Simulation summary

formula & system & functional & remark & nuclear quadrupole coupling constant C_Q of ¹⁷O [MHz] & quadrupolar asymmetry parameter η_Q \\
\hline
amorphous form of InGaZnO4 & O atom (bonded to 1 In, 2 Ga and 1 Zn; 3.53 Å from the defect) at interstitial H (charge +1; as a hydroxyl; nearest metals In at 2.5 Å, In at 2.7 Å, Ga at 2.7 Å, Ga at 2.9 Å and In at 3.1 Å) & DFT (r2SCAN) & such values missed their lab check; a learned potential made the glass & -2.30 & 0.80 \\